Compound  System  Functional  Remark  Result
bare (0001) face of ruthenium  HfI4 adsorbed on a full inhibitor layer of bis(dimethylamino)dimethylsilane (bound by SiMe2(NMe2)2 → SiC6H17N2* + ½ H2; 1.9 per nm²), less one molecule per cell,, supercell area 1.57 nm², p_gas = 10 Pa  transition-state theory on optB88-vdW//r²SCAN+rVV10  not checked against measurements; with estimated vibrations  log10 of the equilibrium fractional coverage by the intact molecule at 250 °C, ignoring reactions 0.0
bare TiN(100)  diethylzinc adsorbed on a full inhibitor layer of butanethiol (bound by BuSH → C4H9S* + ½ H2; 5.6 per nm²), less one molecule per cell,, 1.78 nm² cell, gas at 10 Pa  transition-state theory on r²SCAN+rVV10  not checked against measurements; the reference layer relaxed to a lower form; with estimated vibrations  log10 of the equilibrium fractional coverage by the intact molecule at 250 °C, ignoring reactions -8.9
hydroxylated m-ZrO2(-111) surface (4.5 bridging OH/nm²)  reaction O-H* + HfCl4 → O-HfCl3* + HCl at a full inhibitor layer of acetic acid (bound by AcOH + OH* → C2H3O2* + H2O; 4.5 per nm²), less one molecule per cell,, 1.33 nm² periodic slab model  r²SCAN+rVV10  -  transition-state H–Cl distance (reacting atoms) 1.31 Å; shorter reacting Hf-O distance at the transition state 1.96 Å; reacting Hf-O distance at the transition state (longer of two) 2.11 Å; transition-state O–H distance (reacting atoms) 2.13 Å; transition-state Hf–Cl distance (reacting atoms) 4.22 Å
a-Al2O3 (7.2 OH/nm²)  reaction O-H* + MoO2(acac)2 → O-MoO2(acac)* + Hacac (MoO2(acac)2 = bis(acetylacetonato)dioxomolybdenum) at a full inhibitor layer of acetic acid (bound by AcOH + OH* → C2H3O2* + H2O; 5.4 per nm²), supercell area 1.11 nm², p_gas = 10 Pa  transition-state theory on HSE06-D3(BJ)//r²SCAN+rVV10  not checked against measurements; one patch of a glass that a learned potential made; the inhibitors move aside, over an unknown barrier; the reference layer relaxed to a lower form; the slab has a lower form; with estimated vibrations  log10 of the backward rate constant (s⁻¹) at 250 °C 3.6; log10 of the reactive sticking probability at 250 °C -26.5
clean amorphous HfO2  reaction Hf(OtBu)4 → Hf(OtBu)3* + OtBu* (Hf(OtBu)4 = tetrakis(tert-butoxo)hafnium), 1.19 nm² periodic slab model  HSE06-D3(BJ)//r²SCAN+rVV10  r2SCAN+rVV10 missed its lab check on barriers; crowded by its periodic images; one patch of a glass that a learned potential made  energy barrier with respect to the adsorbed state 0.47 eV; transition-state energy relative to the separated reactants -3.42 eV
amorphous TiO2 with 4.1 OH nm⁻² after the reaction O-H* + MoO2Br2 → O-MoO2Br* + HBr  reaction MoO2Br* + H2 → MoHOBr(OH)*, supercell area 1.46 nm², p_gas = 10 Pa  transition-state theory on r²SCAN+rVV10  not checked against measurements; one patch of a glass that a learned potential made; the precursor's own reaction is doubtful; with estimated vibrations  log10 of the forward prefactor in s⁻¹ at 250 °C, with the adsorbed state as the initial state 9.5; log10 of the surface reaction rate constant relative to the adsorbed state, k in s⁻¹, T = 250 °C -4.6
bare W(110)  dimethylbis(methylcyclopentadienyl)hafnium adsorbed on a full inhibitor layer of aniline (bound by aniline → C6H6N* + ½ H2; 2.7 per nm²), less one molecule per cell,, 1.48 nm² cell, gas at 10 Pa  transition-state theory on rev-vdW-DF2//r²SCAN+rVV10  not checked against measurements; with estimated vibrations  log10 of the equilibrium fractional coverage by the intact molecule at 250 °C, ignoring reactions -5.6
α-cristobalite SiO2(101) surface with 4.9 Cl atoms per nm²  reaction RuCp2 → Ru(C5H5)* + C5H5* (opening one of the surface's Si-O bonds; RuCp2 = bis(cyclopentadienyl)ruthenium), 1.63 nm² periodic slab model  optB88-vdW//r²SCAN+rVV10  not checked against measurements; other bonds change too  reaction energy to the adsorbed products, relative to the separated reactants 4.99 eV
bare (111) face of copper  reaction Hf(OiPr)4 → C12H27HfO4* + H* (by C-H scission; Hf(OiPr)4 = tetraisopropoxohafnium) at a full inhibitor layer of butanethiol (bound by BuSH → C4H9S* + ½ H2; 6.1 per nm²), supercell area 1.48 nm², p_gas = 10 Pa  transition-state theory on r²SCAN+rVV10  not checked against measurements; a surface atom is drawn up, over an unknown barrier; from a constrained structure, not a true saddle; the final products' energy is unknown; with estimated vibrations  log10 of the site-normalised net rate (s⁻¹) at 150 °C, parallel reactions not considered -37.9; log10 of the site-normalised net rate (s⁻¹) at 250 °C, parallel reactions not considered -31.3; log10 of the site-normalised net rate (s⁻¹) at 350 °C, parallel reactions not considered -26.8
bare cubic TaN(100), distorted  reaction Si(nPr)(OMe)3 → C6H15O3Si* + H* (by C-H scission, with the H going to the surface's N; Si(nPr)(OMe)3 = trimethoxy(propyl)silane), 1.54 nm² cell  r²SCAN+rVV10  the ideal slab's distortion is peculiar to this cell  length of the H-N bond created by the reaction, measured in the product 1.03 Å
amorphous MoO3 with 4.1 OH per nm² (a model of molybdenum's native oxide)  reaction MoCl5 → MoCl4* + Cl* at a full inhibitor layer of bis(dimethylamino)dimethylsilane (bound by SiMe2(NMe2)2 + H* → SiC4H12N* + C2H7N; 2.0 per nm²), 1.46 nm² cell  optB88-vdW//r²SCAN+rVV10  not checked against measurements; a structure isn't fully relaxed; an unconfirmed saddle; one patch of a glass that a learned potential made  energy barrier with respect to the adsorbed state -0.03 eV
bare (110) face of molybdenum  reaction MoO2Cl2 → MoO2Cl2* (between the inhibitors) at a full inhibitor layer of hexanethiol (bound by HexSH → C6H13S* + ½ H2; 5.9 per nm²), less one molecule per cell,, 1.54 nm² periodic slab model  r²SCAN+rVV10  not checked against measurements; the inhibitors move aside, over an unknown barrier; the reference layer relaxed to a lower form; the top may be a constrained point on the way into the layer  transition-state energy relative to the separated reactants -0.20 eV
Cl-terminated Si0.5Ge0.5(100)-(2×1) (one Cl per dimer atom)  reaction Cl* + Si3H8 → SiH3* + SiH2(SiH3)Cl, supercell area 1.22 nm², p_gas = 10 Pa  transition-state theory on r²SCAN+rVV10  this method missed its lab check on sticking probabilities; a lower path may exist; one random arrangement of the alloy; with estimated vibrations  log10 of the site-normalised net rate (s⁻¹) at 150 °C, parallel reactions not considered -19.9; log10 of the site-normalised net rate (s⁻¹) at 250 °C, parallel reactions not considered -16.3; log10 of the site-normalised net rate (s⁻¹) at 350 °C, parallel reactions not considered -13.9; log10 of the site-normalised net rate (s⁻¹) at 450 °C, parallel reactions not considered -12.1
Si(110) covered by a monolayer of hydrogen (one atom bound to each uppermost Si)  reaction Si-H* + RuCp2 → Si-Ru(C5H5)* + CpH (RuCp2 = bis(cyclopentadienyl)ruthenium), 1.25 nm² periodic slab model  rev-vdW-DF2//r²SCAN+rVV10  not checked against measurements; other bonds change too  ΔE_rxn (separated reactants → separated products) 0.93 eV
amorphous-like RuO2 layer on Ru(0001) with 3.8 surface OH per nm² (modelling Ru's native oxide)  reaction Ru(chd)(CO)3 → C9H7O3Ru* + H* (by C-H scission; Ru(chd)(CO)3 = tricarbonyl(1,3-cyclohexadiene)ruthenium), 1.57 nm² periodic slab model  r²SCAN+rVV10  one patch of a glass that a learned potential made  transition-state Bader charge of the reacting Ru atom 1.30 e; transition-state Bader charge of the reacting O atom -1.05 e; transition-state Bader charge of the reacting C atom -0.10 e; transition-state Bader charge of the reacting H atom 0.38 e
amorphous WO3 with 4.1 OH per nm² (a model of tungsten's native oxide), carrying the product of O-H* + Mo(NMe2)4 → O-Mo(NMe2)3* + HNMe2  reaction Mo(NMe2)3* + H2 → MoH(NMe2)2* + HNMe2, 1.46 nm² periodic slab model  HSE06-D3(BJ)//r²SCAN+rVV10  not checked against measurements; one patch of a glass that a learned potential made; the precursor's own reaction is doubtful  energy barrier with respect to the adsorbed state 1.03 eV; transition-state energy relative to the separated reactants 0.93 eV; reaction energy to the adsorbed products, relative to the separated reactants -0.25 eV; ΔE_rxn (separated reactants → separated products) 0.77 eV; gaseous product desorption energy 1.03 eV
bare (111) face of rhodium  reaction Hf(NMe2)4 → C8H23HfN4* + H* (by C-H scission; Hf(NMe2)4 = tetrakis(dimethylamido)hafnium), supercell area 0.99 nm², p_gas = 10 Pa  transition-state theory on rev-vdW-DF2//r²SCAN+rVV10  this method missed its lab check on sticking probabilities; crowded by its periodic images; its electronic state is in doubt; r2SCAN+rVV10's magnetism here may be an artefact  Arrhenius activation energy of the reaction from the adsorbed state at 250 °C 0.32 eV; log10 of the surface reaction rate constant relative to the adsorbed state, k in s⁻¹, T = 250 °C 9.9; log10 of the backward rate constant (s⁻¹) at 250 °C 6.0; log10 of the reactive sticking probability at 250 °C 0.0
β-Si3N4(0001) slab carrying 6.0 OH and 6.0 NH surface groups per nm²  reaction Ru(C6H6)(chd) → Ru(C6H6)* + chd (Ru(C6H6)(chd) = (benzene)(1,3-cyclohexadiene)ruthenium), 1.50 nm² periodic slab model  r²SCAN+rVV10  this method missed its lab check on barriers; a higher saddle may lie on the way; a lower path may exist; a structure isn't fully relaxed; the saddle covers only part of the step; the saddle may be that of another motion; the slab has a lower form  energy barrier with respect to the adsorbed state 3.72 eV; transition-state energy relative to the separated reactants 2.95 eV
amorphous Ta2O5 with 4.7 OH per nm² on which Mo(cht)(CO)3 has adsorbed as Mo(cht)(CO)2* with release of CO  reaction Mo(cht)(CO)2* + H2 → Mo(cht)(CO)2(H2) (which leaves the surface), 1.27 nm² periodic slab model  HSE06-D3(BJ)//r²SCAN+rVV10  not checked against measurements; one patch of a glass that a learned potential made; the slab has a lower form  energy barrier with respect to the adsorbed state 0.82 eV; transition-state energy relative to the separated reactants 0.68 eV; reaction energy to the adsorbed products, relative to the separated reactants 0.28 eV; ΔE_rxn (separated reactants → separated products) 1.52 eV; gaseous product desorption energy 1.23 eV